First-principles data

We ran LAK on BeZnIBr3 (P1, no. 1) (remark: doubtful: it includes the strain energy of another functional's geometry) and found that its alloy formation enthalpy from the I222 parent compounds BeZnI4 and BeZnBr4 is 3.311 meV/atom.